DFT results

According to HSE06, oxygen vacancy near the Al$_2$O$_3$/Al$_{0.25}$Ga$_{0.75}$N(0001) interface (3.6 Å into the amorphous Al2O3 from interface 1, the Ga face, (0001), of Al0.25Ga0.75N against Al2O3, at a site bonded to 3 Al) (remark: one site in one model; shallow levels aren't counted; includes a wider rearrangement of the stack; a lower structure may be missing) has a thermodynamically stable charge state for E$_F$ at the Al$_{0.25}$Ga$_{0.75}$N valence band maximum of 2 e and a charge state with the lowest formation energy for E$_F$ at the CBM of Al$_{0.25}$Ga$_{0.75}$N of 0.00 e.